Simulation summary

## bare Cu(111), reaction Mo(MeCp)(CO)2(NO) → Mo(MeCp)(CO)(NO)* + CO* (Mo(MeCp)(CO)2(NO) = dicarbonyl(methylcyclopentadienyl)(nitrosyl)molybdenum), 0.88 nm² cell, gas at 10 Pa
transition-state theory on rev-vdW-DF2//r²SCAN+rVV10 results
remark: this method missed its lab check on sticking probabilities; a lower path may exist; the product can fall back, so it assumes a further step that takes 1 s; the saddle may be that of another motion; with estimated vibrations
log10(r_net / s⁻¹) per site at 150 °C, competing reactions neglected: 0.2
log10(r_net / s⁻¹) per site at 250 °C, competing reactions neglected: -2.7
log10(r_net / s⁻¹) per site at 350 °C, competing reactions neglected: -4.6
log10(r_net / s⁻¹) per site at 450 °C, competing reactions neglected: -5.9

## adsorbed CHCCC on Mo(110)
r²SCAN+rVV10//rev-vdW-DF2 results
remark: the same calculation in rev-vdW-DF2 missed its lab check
reaction energy of formation from gaseous CH₄ and gaseous H₂: 3.97 eV

## gaseous tin tetrabromide (SnBr4), Sn atom (bonded to 4 Br), isolated molecule
HSE06 ΔSCF on r²SCAN+rVV10 geometries results
remark: its calibration, in a metal, may not carry over
vacuum-referenced Sn 3d5/2 core-level binding energy calibrated against one experimental peak: 494.57 eV

## polar orthorhombic (Pca21) HfO2 with Ce on 12.5% of the cation sites, with the dopants filling adjacent cation planes in turn, normal to the polar phase's b axis, stress-free, Hf28Ce4O64 cell
r²SCAN+rVV10 results
volume/cation: 34.13 Å³
mean polar displacement of the anions from their fluorite sites: 0.266 angstrom

## TiSi2 in Fddd, Hf on Ti's site, rich limits set by the pure elements or spontaneous vacancies, ignoring other compounds
PBEsol on r²SCAN geometries results
remark: not checked against measurements
dissolution energy of Hf from bulk Hf (Ti-rich): 0.39 eV
dissolution energy of Hf from bulk Hf (Si-rich): -1.62 eV

## Ge–H cleavage of GeF₃-H by F⁻ (in water), 3 further explicit waters, etchant at 1 mol/L, associative path
PBE0-D3(BJ)/SMD//B3LYP-D4 results
remark: this method missed its lab check; the change with temperature is unreliable; ωB97M-V's barriers for Ge and SiGe are far above those from measured etch rates
log10 of the Eyring rate constant per bond (s⁻¹) at 80 °C and 1 M etchant: -0.1

## gaseous CuCp(NMe3), name: (cyclopentadienyl)(trimethylamine)copper
PBE0-D3(BJ)//ωB97X-D3(BJ) results
remark: not checked against measurements
adiabatic ionization energy: 6.51 eV

## monoclinic HfO₂, space group P21/c, doped with barium (3.12% of cation sites) and containing 1.56% compensating oxygen vacancies, stress-free, one quasi-random Hf31BaO63 cell
HSE06 on r²SCAN+rVV10 geometries results
remark: not checked against measurements
energy referenced to the polar Pca21 structure: -52.6 meV per formula unit

## dissociation of Ta(NH₂)F₄* into Ta(NH₂)F₃* and F* on N-terminated ε-TaN(101̄1)
rev-vdW-DF2 results
remark: this method missed its lab check
E_TS − E_IS, with the adsorbed reactant as initial state: 0.27 eV

## gas-phase reaction Ba(nacnac)2 → Ba(nacnac) + nacnac, nacnac: N,N'-dimethyl-2,4-pentanediiminato
a collision-limit estimate on r²SCAN-D4//PBE0-D3(BJ) results
remark: not checked against measurements
upper-limit estimate of log10(k_∞ / s⁻¹) at T = 200 °C: -18.4
upper-limit estimate of log10(k_∞ / s⁻¹) at T = 300 °C: -11.6
upper-limit estimate of log10(k_∞ / s⁻¹) at T = 400 °C: -6.8

## monoclinic HfO₂, space group P21/c, doped with erbium (6.25% of cation sites) and containing 1.56% compensating oxygen vacancies, stress-free, one quasi-random Hf30Er2O63 cell
r²SCAN+rVV10 results
remark: not checked against measurements
one third of the trace of the optical dielectric tensor: 4.51

## amorphous SiO₂ surface bearing 4.1 OH groups per nm², reaction benzaldehyde → C7H6O* (in which the surface's O-Si bond parts), 1.45 nm² cell, gas at 10 Pa
transition-state theory on optB88-vdW//r²SCAN+rVV10 results
remark: r2SCAN+rVV10 missed its lab check on sticking probabilities; one patch of a glass that a learned potential made; the slab has a lower form
Arrhenius activation energy referenced to the adsorbed state at 250 °C: 2.12 eV
log10(k/s⁻¹) from the adsorbed state at 250 °C: -8.0
log10(k_rev/s⁻¹) at 250 °C: -5.5
log10 of the probability of reaction per gas-surface collision at 250 °C: -12.8

## low-density amorphous structure of InGaZnO₄ at 5.53 grams per cubic centimetre, O atom (bonded to 2 In and 2 Zn; 3.05 Å from the defect) at an O vacancy (charge 0; the missing O was bonded to 2 In and 1 Ga; nearest metals In at 1.5 Å, Ga at 1.7 Å, In at 2.5 Å, Zn at 3.2 Å and In at 3.5 Å)
LAK on r²SCAN geometries results
remark: such values missed their lab check; a learned potential made the glass
¹⁷O quadrupolar coupling constant C_Q: 2.57 MHz

## amorphous In-Ga oxide (In:Ga = 3:1), In atom (bonded to 4 O and 1 H; to 6 O without the defect; 1.79 Å from the defect) at an O vacancy holding two H (charge +2; as one H on metal and a hydroxyl; the missing O was bonded to 1 In and 2 Ga; nearest metals In at 1.8 Å, Ga at 1.8 Å, Ga at 2.7 Å, Ga at 2.9 Å and Ga at 3.5 Å)
r2SCAN results
remark: such values missed their lab check, which had only other elements; a learned potential made the glass
¹¹⁵In quadrupole coupling C_Q (eQV_zz/h): 289 MHz
asymmetry parameter η of the electric field gradient tensor: 0.28

## interstitial H at the coincidence interface of NiAl(110) with Si-terminated 3C-SiC(111), most stable interstitial site, one solute atom per 1.16 nm², matched at 10:14 surface cells, rotated by 10.9°, SiC strained by 1.4% and -0.6%
r2SCAN results
remark: not checked against measurements; an idealized interface, with no sites tried inside the SiC
segregation energy relative to an interstitial site in bulk NiAl (negative = favourable): -0.63 eV

## amorphous multicomponent oxide with In, Ga and Zn cations in a mole ratio of 2:2:1, O atom (bonded to 2 In, 1 Ga and 1 Zn; 3.61 Å from the defect) at interstitial H (charge -1; as H on metal; nearest metals In at 1.9 Å, In at 2.0 Å, Ga at 2.8 Å, Ga at 3.0 Å and In at 3.3 Å)
r2SCAN results
remark: such values missed their lab check; a learned potential made the glass; usually not the lowest form at this charge
¹⁷O quadrupolar coupling constant C_Q: -1.85 MHz
asymmetry parameter η of the electric field gradient tensor: 0.35

## B/P co-doped amorphous silica (3 B and 2 P per 14 Si, Si₂₈B₆P₄O₇₅ supercell), one CO molecule, at one cell's bottleneck, in a ring of 7 Si, 2 B and 9 O atoms, centred 2.34 Å from the nearest atom of the undisturbed glass, closest contact C to O 2.61 Å, at the transition state
r²SCAN+rVV10 results
remark: the glass is a bond-switching model
net AIM charge on the molecule: -0.02 e
bond length of the molecule: 1.140 angstrom
maximum atomic displacement of the glass: 0.56 angstrom
deformation energy of the glass: 0.27 eV

## monoclinic HfO2 in P21/c, K on Hf's site
r²SCAN with HSE06 band edges + a polaron self-interaction correction results
zero-phonon line energy E_ZPL for capture of an electron by the defect with charge -2: 3.81 eV
Franck–Condon shift for electron capture at charge -2: 1.31 eV
mean phonon energy ħω for electron capture at q = -2: 62 meV
lower bound on the Huang–Rhys factor S for electron capture in charge state -2: 21.2
classical barrier for nonradiative electron capture in the -2 charge state: 1.19 eV
luminescence band width at room temperature for capture of an electron by the defect with charge -2: 0.74 eV

## amorphous Si₃N₄ bearing 4.3 NH₂ groups and 4.3 NH groups per square nanometer, Cl atom (bonded to Si; accepting an H bond from N; Cl-Si 2.21 Å) of intact adsorbed SiHCl3, coverage 0.86 per nm²
r²SCAN+rVV10 results
remark: one small patch, and a learned potential made the glass; the surface is metastable, as it has a lower form
H···A distance as acceptor A in N–H···A: 2.31 angstrom
height relative to the topmost heavy atom of the surface before adsorption: 1.1 angstrom

## Se + Br system (two neutral atoms in free space), lowest electronic state found, classical scattering by the repulsive part of the potential, by centre-of-mass energy
scalar-relativistic ωB97M-V results
remark: not checked against measurements
transport cross section at 100 eV: 4.37 Å²
transport cross section at 300 eV: 2.65 Å²
transport cross section at 1000 eV: 1.43 Å²
transport cross section at 3000 eV: 0.750 Å²

## an N dangling bond (backed by two Si and one Al) near the interface of Si3N4 on the polar faces of Al0.25Ga0.75N, 1.2 Å into the amorphous Si3N4 from interface 1, the metal face, (0001), of Al0.25Ga0.75N against Si3N4, total charge 0, reaction: N• + H2 → N-H + H
LC-ωPBE results
remark: one path at one site in one model; the released atom ends up bonded, not free; an end point may not be fully relaxed; more than one step, with one saddle converged; the path dips below its end; no saddle lies above both ends; not checked against measurements
reverse energy barrier: 0.89 eV

## tetragonal (P42/nmc) HfO2 with Sn on 3.12% of the cation sites, stress-free, one quasi-random Hf31SnO64 cell
r²SCAN+rVV10 results
effective coordination number around Sn: 5.4
mean interatomic distance from Sn to its bonded neighbors: 2.054 angstrom
effective coordination number around Hf: 6.6
mean interatomic distance from Hf to its bonded neighbors: 2.138 angstrom
effective coordination number around O: 3.3
mean interatomic distance from O to its bonded neighbors: 2.135 angstrom

## ε1-Cu₃Ge in Pmmn, no. 59, (111) top surface, current along [10-1], single crystal with fully diffuse surfaces, with the a axis shorter than b
r²SCAN + a Boltzmann size-effect model results
remark: not checked against measurements; its bulk resistivity comes from a calculation that missed its lab check
line resistivity at 295 K (5 nm CD, aspect ratio 1): 29.4 uOhm cm
line resistivity at 295 K (10 nm CD, aspect ratio 1): 18.3 uOhm cm
line resistivity at 295 K (20 nm CD, aspect ratio 1): 12.8 uOhm cm

## iron-doped Hf₀.₅Zr₀.₅O₂ in the polar Pca2_1 phase, Fe on 18.8% of cation sites with compensating V_O on 4.69% of O sites, stress-free, one quasi-random Hf13Zr13Fe6O61 cell
r²SCAN+rVV10 results
remark: not checked against measurements
a-axis length: 5.204 angstrom
cell length b: 5.013 angstrom
lattice parameter c: 5.045 angstrom